Calculated properties

Task: estimate the HSEsol result for CaSn4Se5 [R-3m].
Answer: theoretical smallest direct gap 0.181 eV

Task: estimate the HSE result for Sr2PdH4 [I4/mmm, #139] (in the Ca2PdH4 lattice).
Answer: theoretical smallest direct gap 1.982 eV

Q: What does B3LYP give for Cd3SbBr3 [Pm, #6]?
A: The theoretical smallest direct gap is 1.816 eV.

Task: estimate the HSE result for HgCd2S2Se [P3m1, #156] (in the HgZn2S2Se lattice).
Answer: theoretical smallest direct gap 1.236 eV

Task: estimate the GW (G₀W₀@r2SCAN) result for AuCuBi2O2S2 [P-4m2, #115].
Answer: theoretical smallest direct gap 1.105 eV and median energy of the optical transitions 4.610 eV

Q: What does HSE give for BaYLiS3 [P21/m, #11]?
A: The theoretical smallest direct gap is 2.733 eV.

Q: What does HSE give for TlNa2Bi [Pmmn, #59]?
A: The theoretical smallest direct gap is 0.652 eV.

Task: estimate the SCAN0 result for Mg4HgS2Te3 [Cm, #8].
Answer: theoretical smallest direct gap 2.948 eV

Q: What does vdW-DF give for Ga6Al2Se5S3 [P3m1, #156]?
A: The theoretical smallest direct gap is 1.639 eV.

Task: estimate the DD-PBE0 result for Cd3BeSe4 [R3m, #160].
Answer: theoretical smallest direct gap 1.849 eV

Task: estimate the GGA-PBEsol result for Cs2Rb2NiPdSe4 [Pmm2, #25].
Answer: theoretical smallest direct gap 0.777 eV

Q: What does HSE give for In2AlP2As [Cm] (on the lattice of In2GaP2As)?
A: The theoretical smallest direct gap is 1.707 eV and the hole mass (harmonic mean over directions) is 0.228 m_e.